First-principles data

[r²SCAN] zincblende GeSi, gold substitutional on silicon (Au_Si) (remark: the spin is unsure): unpaired electrons (charge 0) = 1, unpaired electrons (charge -1) = 0.0, local moment on the Au atom (charge 0, in its PAW sphere) = 0.13 μB
[PBEsol on r²SCAN+rVV10 geometries] zero-bias junction of FE Hf₀.₅Zr₀.₅O₂(001) (Pca2_1) with Ti-terminated TiN(111) on both sides, 8 cation planes thick, ordered alloy, rock-salt TiN strained to fit the film, abrupt single-domain model, polarization counted from cubic fluorite, with 1 O added for each outermost cation at its top interface (remark: not checked against measurements; a band edge is near the Fermi level in r2SCAN+rVV10, so carriers may spill into the film; such voltages were far off in lab checks, mostly with the wrong sign): built-in voltage (top electron barrier minus bottom, at zero displacement field) = 0.25 V
[ωB97X-D3(BJ)] gaseous VI2⁻, quintet, anion of: vanadium diiodide: Hirshfeld charge on the V atom = -0.11 e, Hirshfeld charge on each I atom = -0.45 e, Hirshfeld spin population on the V atom = 3.83, Hirshfeld spin population on each I atom = 0.09
[LAK on r²SCAN geometries] amorphous InGaZnO4, Zn atom (bonded to 4 O; to 5 O without the defect; 1.84 Å from the defect) at an O vacancy (charge 0; the missing O was bonded to 2 In and 2 Zn; nearest metals In at 1.4 Å, Zn at 1.8 Å, In at 2.4 Å, Zn at 2.8 Å and In at 3.8 Å) (remark: such values missed their lab check; a learned potential made the glass): quadrupole coupling C_Q of ⁶⁷Zn = 17.3 MHz
[RPBE] Al₄Ca in I4/mmm, off-center Cl on the Al site, Al sublattice, 4d sites (remark: not checked against measurements): formation energy relative to that of Cl's most stable site (extreme Al-rich limit, where a native defect costs no energy) = 0.88 eV, formation energy relative to that of Cl's most stable site (extreme Ca-rich limit, where a native defect costs no energy) = 0.27 eV, formation energy relative to that of Cl's most stable site (chemical potentials midway between their two extremes) = 0.27 eV
[transition-state theory on rev-vdW-DF2//r²SCAN+rVV10] clean ruthenium (0001) surface, reaction Hf(OtBu)4 → Hf(OtBu)3* + OtBu* (Hf(OtBu)4 = tetrakis(tert-butoxo)hafnium) at a full inhibitor layer of butanethiol (bound by BuSH → C4H9S* + ½ H2; 5.7 per nm²), surface cell area 1.57 nm², p = 10 Pa (remark: not checked against measurements; a surface atom is drawn up, over an unknown barrier; from a constrained structure, not a true saddle; the final products' energy is unknown; with estimated vibrations): log10 of the net rate per site in s⁻¹, ignoring competing reactions (150 °C) = -113.8, log10 of the net rate per site in s⁻¹, ignoring competing reactions (250 °C) = -93.1, log10 of the net rate per site in s⁻¹, ignoring competing reactions (350 °C) = -79.0
[scalar-relativistic r²SCAN] an isolated pair of neutral Cd and I atoms, lowest electronic state found, classical scattering by the repulsive part of the potential, by centre-of-mass energy (remark: not checked against measurements): momentum-transfer cross section (at 100 eV) = 5.54 Å², momentum-transfer cross section (at 300 eV) = 3.62 Å², momentum-transfer cross section (at 1000 eV) = 2.06 Å², momentum-transfer cross section (at 3000 eV) = 1.11 Å²
[HSE] N on O's site in amorphous In-Ga oxide (In:Ga = 1:2) (remark: a learned potential made the glass; not checked against measurements, and a related check on crystals missed): standard deviation over sites of the transition level (+1/-1) = 0.20 eV, standard deviation over sites of the transition level above valence band (+1/-1) = 0.22 eV